{"compound": "SiO2(101) (α-cristobalite, single SiOH: 4.9 nm⁻²)", "system": "O atom (in C3H9O3Si; bonded to C and O; accepting an H bond from O) of the adsorbed product of the step O-SiMe3* + O3 → O-SiMe2(CH2-OOOH)* (earlier: SiMe3(NMe2) binds at O-H and loses NMe2 as HNMe2), adsorbed at a surface density of 0.61 × 10¹⁴ per cm²", "method": "PBEsol ΔSCF on r2SCAN+rVV10 geometries", "remark": "its lab check passed, but had no case like this; the product may have lower forms", "oxygen 1s ionisation energy referred to the adsorbate-free surface's vacuum level after calibration against a single measured line [eV]": 539.54, "O 1s core-level shift with respect to the substrate line [eV]": 1.59}